Simulation summary

ZrW2CrMo2N6 (P312, No. 149)
functional: LDA
remark: doubtful: it includes the strain energy of another functional's geometry
ΔH_mix relative to ZrW2Mo3N6 (P312) and ZrW2Cr3N6 (P312): 14.19 meV atom⁻¹

GeTe, two-dimensional structure
functional: r2SCAN
unit-cell parameter a: 4.024 Å
z_max − z_min of the atomic positions: 4.834 Å

Ca2YAg (P4mm, No. 99)
functional: MACE-MPA-0 (machine-learned potential)
remark: without LO-TO splitting
maximum zone-center phonon frequency (no LO-TO splitting): 138 cm^-1

GdH3 (P-3c1, No. 165), point defect Li_{i}^0, 24-atom supercell
functional: PBEsol+U
electronic DOS in a window of about ±0.4 eV centered on the Fermi energy: 0.081 states/eV per atom
total magnetization of the cell: 42.37 μB
maximum local spin moment: 6.879 μB

ordered NiSi0.125Ge0.875 (R3, No. 146)
functional: r2SCAN
E_form: -0.13 eV per atom

Fe2P2O7 (C2/m), Ge substituting for P, 1 in 6
functional: optB86b-vdW
remark: doubtful: it includes the strain energy of another functional's geometry
energy of substitution: 1.54 eV

SnCdSe2 (P4/mmm, No. 123)
functional: MACE-MPA-0 (machine-learned potential)
mean atomic volume: 25.6 A^3/atom

Co3Pd3Ni (R3m, No. 160)
functional: PET-OMat-S (machine-learned potential)
E_form: 0.07 eV per atom

PdSO4 (C2/c, No. 15)
functional: DSH
calculated widest gap in the density of states around E_F: 5.466 eV
calculated electronic gap between occupied and empty levels: 5.466 eV

Fe2CoPd3(110) slab (P4/mmm, No. 123), 3.7 Å thick layer
functional: r2SCAN
net spin moment: 1.64 μB per atom

keatite (SiO2)
functional: SCAN
calculated widest gap in the density of states around E_F: 6.281 eV
calculated electronic gap between occupied and empty levels: 6.281 eV
experimental value: SiO2 (amorphous, fused silica): band gap 9.0 eV (298 K)

Ir7Rh3 (C2/m), (010) surface, 5.7 Å film
functional: r2SCAN
work function φ: 5.27 eV

WMo3S2Te6 (Cm, No. 8), point defect Mo_{Te}^0 (site 2 of 6), 24-atom supercell, elemental reference states
functional: r2SCAN+rVV10
remark: doubtful
defect formation energy: 4.30 eV

FrMnSb (P4/nmm, No. 129), point defect P_{Sb}, sublattice concentration 1/8
functional: HSE06
calculated widest gap in the density of states around E_F: 1.248 eV
calculated electronic gap between occupied and empty levels: 1.248 eV
total magnetization of the cell: 0.000 μB
maximum local spin moment: 4.600 μB

Sr2AgAuO4 (C2/m, No. 12), point defect F_{i}^0, 24-atom supercell
functional: HSE06
remark: doubtful
total magnetization of the cell: 1 μB

K2IrCl2Br4(110) slab (C2/m, No. 12), 11.5 Å thick layer
functional: HSE06
net spin moment: 0.11 μB per atom